Simulation summary

[DFT-PBE] ScTaN2 [P63/mmc], neutral Sc vacancy, 32-atom cell, from the pure elements: formation energy E_f = 4.58 eV
[DFT-PBE] schiavinatoite (BNbO4), O_i^× defect, 36-atom supercell, referenced to the pure elements (remark: doubtful: it includes the strain energy of another functional's geometry): formation energy E_f = 3.53 eV
[DFT-PBEsol] Cd3Te4Zn [P-43m], V_Te^× defect, 32-atom supercell, referenced to the pure elements: formation energy E_f = 2.40 eV
[PET-OMAD-S (machine-learned potential)] HfN3Zr2 [P-3m1], N_i^× defect, 24-atom supercell, referenced to the pure elements: formation energy E_f = 3.30 eV
[DFT-PBEsol] K2O3Zr [Pnma], He_i^× defect, 24-atom supercell, referenced to the pure elements: formation energy E_f = 0.65 eV
[SevenNet-0 (machine-learned potential)] CdMg2O4Zn [P3m1], V_Mg^× defect (site 2 of 2), 32-atom supercell, referenced to the pure elements: formation energy E_f = 7.31 eV
[DFT-PBE] Ge7Sn [I-42m], V_Sn^× defect, tin-rich, 32 atoms/cell: formation energy E_f = 2.32 eV
[r2SCAN+D4] Al4AsP3 [Amm2], Cu_i^× defect, 32-atom supercell, referenced to the pure elements (remark: doubtful: it includes the strain energy of another functional's geometry): formation energy E_f = 2.07 eV